Calculated properties

PBE+U gives rhombohedral Pb3Gd14P12 in R3 a formation energy per atom of -1.00 eV per atom.
SevenNet-0 (machine-learned potential) predicts that TaW2MoP4 in Pmm2 (+1% uniaxial strain along [100]) has a strain energy E_s of 0.558 meV per atom and a stress along the uniaxial loading direction (positive for tension) of 1.183 GPa.